Simulation summary

Ta4FeCu in P4/mcc; r2SCAN meta-GGA; maximum integrated spin magnetization within an atomic sphere 1.56 μB
TiV6Al2 in C2/m; r2SCAN meta-GGA; maximum integrated spin magnetization within an atomic sphere 1.61 μB
CuFeO in P4/nmm; r2SCAN meta-GGA; maximum integrated spin magnetization within an atomic sphere 3.49 μB
Na3Li3CoCl8 in R-3m; r²SCAN+U; maximum integrated spin magnetization within an atomic sphere 2.69 μB
TiFeSi in P-62m; r2SCAN meta-GGA; maximum integrated spin magnetization within an atomic sphere 2.00 μB
Cs2URu3O12 in R-3m; r2SCAN meta-GGA; maximum integrated spin magnetization within an atomic sphere 1.14 μB
BaLaMgRuO6 in I-4; r2SCAN meta-GGA; maximum integrated spin magnetization within an atomic sphere 1.54 μB
Sr2Cr2OSe2F2 in I4/mmm; r2SCAN meta-GGA; maximum integrated spin magnetization within an atomic sphere 2.96 μB; splitting between spin-up and spin-down bands averaged over the top 1 eV of filled states 0.129 eV; average spin splitting in the lowest 1 eV of unoccupied states 0.39 eV; energy difference E_non-AM − EAM between the most stable non-altermagnetic and altermagnetic orders 0.0 meV per magnetic atom
Na2Ni3Cl8 in R-3m; r²SCAN+U; maximum integrated spin magnetization within an atomic sphere 1.69 μB
NiIr2Pt in P4mm; r2SCAN meta-GGA; maximum integrated spin magnetization within an atomic sphere 0.61 μB
Gd5O4(TeO3)2Br3 in C2/m; r2SCAN meta-GGA; maximum integrated spin magnetization within an atomic sphere 6.88 μB
Sc4TiAl5 in P4/mmm; r2SCAN meta-GGA; maximum integrated spin magnetization within an atomic sphere 0.75 μB